Simulation summary

compound & symmetry & system & functional & bulk modulus [GPa] \\
\hline
tetragonal Ca5Au4Ga & #123 & - & SevenNet-0 (machine-learned potential) & 47 \\
Ca2SnN2 & C2/m & - & HSE06 & 83 \\
Co2AlSi & Fm-3m & spins ferromagnetic & HSEsol & 225 \\
CoPt3Ni4 & Imm2 & - & EAM (force field) & 205 \\